{"formula": "sodium cesium niobium oxide Na2CsNbO4", "sg": "I-42m, #121", "case": "(001) plane strained biaxially by -3%, remaining dimensions unchanged", "xc": "r²SCAN+D3(BJ)", "remark": "without LO-TO splitting", "top zone-centre optical mode [cm^-1]": 830}
{"formula": "Al2 As1 In2 Sb3", "sg": "R3m, #160", "xc": "MACE-MPA-0 (machine-learned potential)", "remark": "without LO-TO splitting", "top zone-centre optical mode [cm^-1]": 323}
{"formula": "Hf2 S3 Se1", "sg": "C2/m, #12", "xc": "r²SCAN+D3(BJ)", "remark": "without LO-TO splitting", "top zone-centre optical mode [cm^-1]": 324}
{"formula": "NiAs-type SnCu", "case": "-2.4% equibiaxial strain in (10-10)", "xc": "hybrid DFT (HSE06)", "remark": "without LO-TO splitting", "top zone-centre optical mode [cm^-1]": 254}
{"formula": "BeAg2PbO4", "sg": "I-4", "xc": "MACE-MPA-0 (machine-learned potential)", "remark": "without LO-TO splitting", "top zone-centre optical mode [cm^-1]": 591}
{"formula": "Nb-Rh compound Nb3Rh", "sg": "Fm-3m, #225", "xc": "DFT-PBEsol", "remark": "without LO-TO splitting", "top zone-centre optical mode [cm^-1]": 227}
{"formula": "Cu2 Mg1 Se1 Si1 Te3", "sg": "Cm, #8", "case": "+2.25% equibiaxial strain in (001)", "xc": "DFT-PBEsol", "remark": "without LO-TO splitting", "top zone-centre optical mode [cm^-1]": 359}
{"formula": "Pd-Co-Sn compound PdCo2Sn4", "sg": "R-3m, #166", "xc": "DFT (r2SCAN)", "remark": "without LO-TO splitting", "top zone-centre optical mode [cm^-1]": 213}
{"formula": "Heusler ZrPd2Al", "sg": "Fm-3m", "xc": "DFT-PBEsol", "remark": "without LO-TO splitting", "top zone-centre optical mode [cm^-1]": 243}
{"formula": "Sr2GeO4", "sg": "P21/m", "xc": "DFT (r2SCAN)", "remark": "without LO-TO splitting", "top zone-centre optical mode [cm^-1]": 748}
{"formula": "Mo-Mn-Pt compound MoMn2Pt", "sg": "P4/mmm, #123", "case": "lattice fixed to that of CrMn2Pt", "xc": "DFT-PBEsol", "remark": "without LO-TO splitting", "top zone-centre optical mode [cm^-1]": 274}
{"formula": "HRhS2", "sg": "Pmn21", "case": "-1% biaxial strain in the (010) plane", "xc": "rVV10", "remark": "without LO-TO splitting", "top zone-centre optical mode [cm^-1]": 2494}
{"formula": "calcium palladium silicide CaPd5Si", "sg": "P4/mmm, #123", "xc": "DFT-PBEsol", "remark": "without LO-TO splitting", "top zone-centre optical mode [cm^-1]": 334}
{"formula": "magnesium cadmium oxide Mg3Cd2O5", "sg": "C2/m, #12", "xc": "DFT-PBEsol", "remark": "without LO-TO splitting", "top zone-centre optical mode [cm^-1]": 529}
{"formula": "Cd2 Ge1 N4 Sn1", "sg": "I-4, #82", "case": "lattice fixed to that of Zn2SnGeN4", "xc": "DFT (r2SCAN)", "remark": "without LO-TO splitting", "top zone-centre optical mode [cm^-1]": 879}
{"formula": "C1 N4 Si2", "sg": "Aea2, #41", "case": "(001) plane strained biaxially by +1%, remaining dimensions unchanged", "xc": "DFT (r2SCAN)", "remark": "without LO-TO splitting", "top zone-centre optical mode [cm^-1]": 2298}
{"formula": "Ca2 Ga1 Ir1 Ru1 Si1", "sg": "Pmm2, #25", "xc": "hybrid DFT (HSE06)", "remark": "without LO-TO splitting", "top zone-centre optical mode [cm^-1]": 369}
{"formula": "TiPtCu2", "sg": "P4/mmm", "case": "on the lattice of HfPtCu2", "xc": "DFT-PBEsol", "remark": "without LO-TO splitting", "top zone-centre optical mode [cm^-1]": 205}
{"formula": "Ti-Ta-Ru compound Ti2Ta2Ru", "sg": "I4/mmm, #139", "xc": "PET-OMat-S (machine-learned potential)", "remark": "without LO-TO splitting", "top zone-centre optical mode [cm^-1]": 307}
{"formula": "W-Co compound WCo2", "sg": "Cmcm, #63", "xc": "DFT (r2SCAN)", "remark": "without LO-TO splitting", "top zone-centre optical mode [cm^-1]": 268}
{"formula": "potassium magnesium lead telluride K2MgPbTe4", "sg": "I-42m, #121", "xc": "DFT-PBEsol", "remark": "without LO-TO splitting", "top zone-centre optical mode [cm^-1]": 234}
{"formula": "H2 Hf1 Se1", "sg": "R-3m, #166", "case": "(0001) plane strained biaxially by -3%, remaining dimensions unchanged", "xc": "rVV10", "remark": "without LO-TO splitting", "top zone-centre optical mode [cm^-1]": 1446}
{"formula": "Ti-Nb-Al compound TiNbAl4", "sg": "F-43m, #216", "xc": "rev-vdW-DF2", "remark": "without LO-TO splitting", "top zone-centre optical mode [cm^-1]": 553}
{"formula": "Ba2Au3Ga", "sg": "Pmm2", "xc": "HSE12", "remark": "without LO-TO splitting", "top zone-centre optical mode [cm^-1]": 171}